DFT results

crystal  space group  method  result
V$_{12}$AlSn$_{3}$  Fm$\bar{3}$, no. 202  SevenNet-l3i5 (machine-learned potential)  G$_{Hill}$ 36.70 GPa; VRH-averaged elastic modulus E 102.1 GPa; frequency of the highest optical mode at Γ in the computed cell 325.7 cm-1; V$_{3}$Sn–V$_{3}$Al mixing energy (Pm$\bar{3}$n endmembers as reference) -14.16 meV/atom; Poisson's ratio (Voigt–Reuss–Hill average) 0.391; aggregate compressional wave velocity V$_{P}$ 5.453 km s⁻¹
Cs2PtF4Br2  I4/mmm  PET-MAD-S 1.6+D3(BJ) (machine-learned potential)  G$_{Hill}$ 8.53 GPa; VRH-averaged elastic modulus E 22.24 GPa; second-order elastic constant C$_{11}$ 45.87 GPa; second-order elastic constant C$_{12}$ 8.58 GPa; second-order elastic constant C$_{13}$ 4.04 GPa; second-order elastic constant C$_{33}$ 44.97 GPa
TiPt$_{2}$Al$_{4}$  R$\bar{3}$m, no. 166  PET-OMat-S (machine-learned potential)  G$_{Hill}$ 60.71 GPa; VRH-averaged elastic modulus E 159.2 GPa; second-order elastic constant C$_{11}$ 235.2 GPa; second-order elastic constant C$_{12}$ 113.0 GPa; second-order elastic constant C$_{13}$ 87.06 GPa; second-order elastic constant C$_{33}$ 221.8 GPa
Ba$_{4}$GaTaO$_{8}$  Cmmm, no. 65  GGA-PBEsol  G$_{Hill}$ 50.23 GPa; VRH-averaged elastic modulus E 130.8 GPa; Poisson's ratio (Voigt–Reuss–Hill average) 0.302
Hf$_{3}$NiGe$_{2}$  Pnma, no. 62  MACE-MPA-0 (machine-learned potential)  G$_{Hill}$ 64.52 GPa; VRH-averaged elastic modulus E 165.5 GPa; Poisson's ratio (Voigt–Reuss–Hill average) 0.282; aggregate compressional wave velocity V$_{P}$ 4.292 km s⁻¹; shear sound speed (polycrystalline) 2.364 km s⁻¹; Debye temperature from elastic wave velocities 300.9 K
V2Pt3  I4/mmm  MEAM (force field)  G$_{Hill}$ 147.3 GPa; VRH-averaged elastic modulus E 372.8 GPa; second-order elastic constant C$_{11}$ 609.5 GPa; second-order elastic constant C$_{12}$ 91.18 GPa; second-order elastic constant C$_{13}$ 110.1 GPa; second-order elastic constant C$_{33}$ 541.4 GPa
Mn$_{2}$FeB$_{2}$  P4/mbm, no. 127  SevenNet-l3i5 (machine-learned potential)  G$_{Hill}$ 89.61 GPa; VRH-averaged elastic modulus E 238.6 GPa; second-order elastic constant C$_{11}$ 358.3 GPa; second-order elastic constant C$_{12}$ 201.5 GPa; second-order elastic constant C$_{13}$ 209.1 GPa; second-order elastic constant C$_{33}$ 234.3 GPa
Cs$_{2}$LiIrBr$_{6}$  P$\bar{3}$m1, no. 164  DFT-LDA  G$_{Hill}$ 9.24 GPa; VRH-averaged elastic modulus E 24.16 GPa; second-order elastic constant C$_{11}$ 45.60 GPa; second-order elastic constant C$_{12}$ 15.37 GPa; second-order elastic constant C$_{13}$ 8.43 GPa
HgZn$_{2}$S$_{2}$Te  Imm2, no. 44  GGA-PBEsol  G$_{Hill}$ 23.57 GPa; VRH-averaged elastic modulus E 62.67 GPa; Poisson's ratio (Voigt–Reuss–Hill average) 0.329; aggregate compressional wave velocity V$_{P}$ 3.886 km s⁻¹; shear sound speed (polycrystalline) 1.961 km s⁻¹; Debye temperature from elastic wave velocities 228.2 K
Ti$_{3}$Rh$_{3}$Pt$_{3}$CuPd$_{2}$  P$\bar{1}$, no. 2  PET-OMat-S (machine-learned potential)  G$_{Hill}$ 104.2 GPa; VRH-averaged elastic modulus E 268.0 GPa; frequency of the highest optical mode at Γ in the computed cell 236.9 cm-1; TiRhPtPd–TiRhPtCu mixing energy (Pmmm endmembers as reference) -0.479 meV/atom; Poisson's ratio (Voigt–Reuss–Hill average) 0.287; aggregate compressional wave velocity V$_{P}$ 5.293 km s⁻¹
MgCd$_{3}$Se$_{2}$Te$_{2}$  Cm, no. 8  PET-OMat-S (machine-learned potential)  G$_{Hill}$ 14.43 GPa; VRH-averaged elastic modulus E 38.53 GPa; frequency of the highest optical mode at Γ in the computed cell 264.5 cm-1; Poisson's ratio (Voigt–Reuss–Hill average) 0.335; aggregate compressional wave velocity V$_{P}$ 3.416 km s⁻¹; shear sound speed (polycrystalline) 1.700 km s⁻¹
ZrNi$_{2}$Si  P6$_{3}$/mmc, no. 194  MACE-MPA-0 (machine-learned potential)  G$_{Hill}$ 94.22 GPa; VRH-averaged elastic modulus E 239.4 GPa; second-order elastic constant C$_{11}$ 310.3 GPa; second-order elastic constant C$_{12}$ 146.8 GPa; second-order elastic constant C$_{13}$ 86.30 GPa; second-order elastic constant C$_{33}$ 310.9 GPa
Sr$_{2}$NiCu  P6$_{3}$/mmc, no. 194  PET-OMat-S (machine-learned potential)  G$_{Hill}$ 15.89 GPa; VRH-averaged elastic modulus E 40.13 GPa; second-order elastic constant C$_{11}$ 57.00 GPa; second-order elastic constant C$_{12}$ 23.15 GPa; second-order elastic constant C$_{13}$ 11.22 GPa; second-order elastic constant C$_{33}$ 50.82 GPa
Co$_{4}$Ag$_{5}$Cu$_{3}$  P3m1, no. 156  PET-OMat-S (machine-learned potential)  G$_{Hill}$ 35.73 GPa; VRH-averaged elastic modulus E 97.82 GPa; second-order elastic constant C$_{11}$ 192.5 GPa; second-order elastic constant C$_{12}$ 116.1 GPa; second-order elastic constant C$_{13}$ 80.40 GPa; second-order elastic constant C$_{33}$ 186.0 GPa
Li$_{2}$BaAsP  Fmm2, no. 42  PET-OMAD-S (machine-learned potential)  G$_{Hill}$ 38.28 GPa; VRH-averaged elastic modulus E 89.34 GPa; Li$_{2}$BaAs$_{2}$–Li$_{2}$BaP$_{2}$ mixing energy (I4/mmm endmembers as reference) 7.799 meV/atom; Poisson's ratio (Voigt–Reuss–Hill average) 0.167; aggregate compressional wave velocity V$_{P}$ 4.780 km s⁻¹; shear sound speed (polycrystalline) 3.023 km s⁻¹
Pd$_{2}$Cd$_{5}$In  P3m1, no. 156  PET-OMat-S (machine-learned potential)  G$_{Hill}$ 22.06 GPa; VRH-averaged elastic modulus E 60.17 GPa; frequency of the highest optical mode at Γ in the computed cell 156.9 cm-1; Poisson's ratio (Voigt–Reuss–Hill average) 0.364; aggregate compressional wave velocity V$_{P}$ 3.413 km s⁻¹; shear sound speed (polycrystalline) 1.578 km s⁻¹
Ta$_{6}$VC$_{7}$  R$\bar{3}$m, no. 166  MACE-MPA-0 (machine-learned potential)  G$_{Hill}$ 208.2 GPa; VRH-averaged elastic modulus E 523.4 GPa; second-order elastic constant C$_{11}$ 630.7 GPa; second-order elastic constant C$_{12}$ 212.4 GPa; second-order elastic constant C$_{13}$ 239.2 GPa; second-order elastic constant C$_{33}$ 586.8 GPa
Sc2CoSiGe  C2/m  SevenNet-0 (machine-learned potential)  G$_{Hill}$ 36.84 GPa; VRH-averaged elastic modulus E 99.39 GPa; frequency of the highest optical mode at Γ in the computed cell 366.2 cm-1; Poisson's ratio (Voigt–Reuss–Hill average) 0.349; aggregate compressional wave velocity V$_{P}$ 5.639 km s⁻¹; shear sound speed (polycrystalline) 2.715 km s⁻¹
PbN3Br  Pnma, #62  PET-MAD-S 1.6 (machine-learned potential)  G$_{Hill}$ 15.57 GPa; VRH-averaged elastic modulus E 39.86 GPa; Poisson's ratio (Voigt–Reuss–Hill average) 0.280; aggregate compressional wave velocity V$_{P}$ 2.980 km s⁻¹; shear sound speed (polycrystalline) 1.648 km s⁻¹; Debye temperature from elastic wave velocities 204.7 K
Ni$_{2}$AuIn$_{2}$  P4/mbm, no. 127  MACE-MPA-0 (machine-learned potential)  G$_{Hill}$ 26.12 GPa; VRH-averaged elastic modulus E 71.66 GPa; second-order elastic constant C$_{11}$ 131.1 GPa; second-order elastic constant C$_{12}$ 90.27 GPa; second-order elastic constant C$_{13}$ 83.01 GPa; second-order elastic constant C$_{33}$ 91.95 GPa
RhCu$_{5}$  Cmmm, no. 65  PET-MAD-S 1.6 (machine-learned potential)  G$_{Hill}$ 58.90 GPa; VRH-averaged elastic modulus E 156.2 GPa; Poisson's ratio (Voigt–Reuss–Hill average) 0.326; aggregate compressional wave velocity V$_{P}$ 4.836 km s⁻¹; shear sound speed (polycrystalline) 2.459 km s⁻¹; Debye temperature from elastic wave velocities 358.9 K
Zr$_{4}$TiIn$_{3}$  I4/mmm, no. 139  PET-OMAD-S (machine-learned potential)  G$_{Hill}$ 44.53 GPa; VRH-averaged elastic modulus E 115.7 GPa; second-order elastic constant C$_{11}$ 124.7 GPa; second-order elastic constant C$_{12}$ 83.21 GPa; second-order elastic constant C$_{13}$ 76.12 GPa; second-order elastic constant C$_{33}$ 141.4 GPa
Mg$_{4}$Sc$_{3}$Ag  P4/mmm, no. 123  SevenNet-l3i5 (machine-learned potential)  G$_{Hill}$ 16.47 GPa; VRH-averaged elastic modulus E 44.68 GPa; second-order elastic constant C$_{11}$ 62.82 GPa; second-order elastic constant C$_{12}$ 49.50 GPa; second-order elastic constant C$_{13}$ 49.08 GPa; second-order elastic constant C$_{33}$ 51.63 GPa
SrCa$_{3}$Ge$_{2}$O$_{8}$  Amm2, no. 38  rigid-ion Morse (force field)  G$_{Hill}$ 74.23 GPa; VRH-averaged elastic modulus E 191.7 GPa; frequency of the highest optical mode at Γ in the computed cell 951.5 cm-1; Ca$_{2}$GeO$_{4}$–Sr$_{2}$GeO$_{4}$ mixing energy (I4/mmm endmembers as reference) 12.26 meV/atom; Poisson's ratio (Voigt–Reuss–Hill average) 0.291; aggregate compressional wave velocity V$_{P}$ 7.307 km s⁻¹
Ru$_{5}$Ni$_{2}$  R$\bar{3}$m, no. 166  PET-OMat-S (machine-learned potential)  G$_{Hill}$ 134.9 GPa; VRH-averaged elastic modulus E 343.6 GPa; second-order elastic constant C$_{11}$ 479.5 GPa; second-order elastic constant C$_{12}$ 175.5 GPa; second-order elastic constant C$_{13}$ 121.5 GPa; second-order elastic constant C$_{33}$ 487.5 GPa
Pd2GeO6  C2/m  SevenNet-0+D3(BJ) (machine-learned potential)  G$_{Hill}$ 26.51 GPa; VRH-averaged elastic modulus E 68.05 GPa; Poisson's ratio (Voigt–Reuss–Hill average) 0.283
Cd2SnSiAs4  I-4  GGA-PBEsol  G$_{Hill}$ 27.83 GPa; VRH-averaged elastic modulus E 72.49 GPa; second-order elastic constant C$_{11}$ 87.67 GPa; second-order elastic constant C$_{12}$ 48.02 GPa; second-order elastic constant C$_{13}$ 49.62 GPa; second-order elastic constant C$_{33}$ 80.78 GPa
HfZr2Cr2N5  C2/m  PET-OMat-S (machine-learned potential)  G$_{Hill}$ 106.0 GPa; VRH-averaged elastic modulus E 274.4 GPa; Poisson's ratio (Voigt–Reuss–Hill average) 0.295; aggregate compressional wave velocity V$_{P}$ 6.684 km s⁻¹; shear sound speed (polycrystalline) 3.604 km s⁻¹; Debye temperature from elastic wave velocities 540.4 K
ordered Ta$_{0.5}$Nb$_{0.5}$P$_{2}$  P$\bar{1}$, no. 2  MACE-MPA-0 (machine-learned potential)  G$_{Hill}$ 76.74 GPa; VRH-averaged elastic modulus E 198.1 GPa; frequency of the highest optical mode at Γ in the computed cell 366.2 cm-1; NbP$_{2}$–TaP$_{2}$ mixing energy (C2/m endmembers as reference) -7.425 meV/atom; Poisson's ratio (Voigt–Reuss–Hill average) 0.291; aggregate compressional wave velocity V$_{P}$ 6.136 km s⁻¹
YLu$_{3}$W$_{4}$N$_{12}$  C2, no. 5  SevenNet-l3i5 (machine-learned potential)  G$_{Hill}$ 38.22 GPa; VRH-averaged elastic modulus E 102.3 GPa; frequency of the highest optical mode at Γ in the computed cell 948.6 cm-1; YWN$_{3}$–LuWN$_{3}$ mixing energy (C2/c endmembers as reference) 4.145 meV/atom; Poisson's ratio (Voigt–Reuss–Hill average) 0.339; aggregate compressional wave velocity V$_{P}$ 4.389 km s⁻¹
Ti4CuNi7Al4  P-43m  EAM (force field)  G$_{Hill}$ 21.16 GPa; VRH-averaged elastic modulus E 59.42 GPa; frequency of the highest optical mode at Γ in the computed cell 312.0 cm-1; TiCu$_{2}$Al–TiNi$_{2}$Al mixing energy (Fm$\bar{3}$m endmembers as reference) 0.070 meV/atom; Poisson's ratio (Voigt–Reuss–Hill average) 0.404
MgZn$_{2}$NiO$_{4}$  Cmmm, no. 65  HSE  G$_{Hill}$ 96.99 GPa; VRH-averaged elastic modulus E 248.4 GPa; maximum local spin moment 1.744 Bohr magnetons; Mg$_{3}$NiO$_{4}$–Zn$_{3}$NiO$_{4}$ mixing energy (Cmmm endmembers as reference) 0.683 meV/atom; Poisson's ratio (Voigt–Reuss–Hill average) 0.280; aggregate compressional wave velocity V$_{P}$ 7.230 km s⁻¹